1. methylated amorphous SiO2 (a model of SiOCH), with 2.8 Si-CH3 and 1.4 OH per nm², carrying the product of Ru(chd)(CO)3 → Ru(chd)(CO)2* + CO, reaction Ru(chd)(CO)2* + H2 → Ru(chd)(CO)2(H2) (which leaves the surface), 1.45 nm² cell, gas at 10 Pa: transition-state theory on optB88-vdW//r2SCAN+rVV10 (remark: not checked against measurements; one patch of a glass that a learned potential made; the slab may have a lower form) log10 of the net turnover frequency in s⁻¹ at 150 °C, neglecting competing reactions 1.2, log10 of the net turnover frequency in s⁻¹ at 250 °C, neglecting competing reactions 1.9, log10 of the net turnover frequency in s⁻¹ at 350 °C, neglecting competing reactions 2.4, log10 of the net turnover frequency in s⁻¹ at 450 °C, neglecting competing reactions 2.7